| Crystal | System | Theory | ∠(O–Sn–O)_max [degrees] |
|---|---|---|---|
| gaseous SnMe(OMe)3⁺ | doublet, cation of: trimethoxo(methyl)tin | ωB97X-D3(BJ) | 107 |
| gaseous SnH(OMe)3⁺ | doublet, cation of: hydridotrimethoxotin | ωB97X-D3(BJ) | 109 |